Sr-doped m-Hf0.5Zr0.5O2 (P21/c), 3.12 cat% Sr, with 1.56% compensating O vacancies, in-plane cell vectors of the polar phase's (001) plane scaled by -2% biaxial strain, own orientation of lowest energy, one special quasi-random Zr16Hf15SrO63 cell | r2SCAN+rVV10 (remark: not checked against measurements) | energy relative to the polar Pca21 film -15.4 meV per formula unit
polar orthorhombic (Pca21) ZrO2 with Ce on 6.25% of the cation sites, in-plane cell vectors of the polar phase's (111) plane scaled by +1% biaxial strain, own orientation of lowest energy, one special quasi-random Zr30Ce2O64 cell | HSE06 on r2SCAN+rVV10 geometries (remark: not checked against measurements) | energy relative to the polar Pca21 film 0.0 meV per formula unit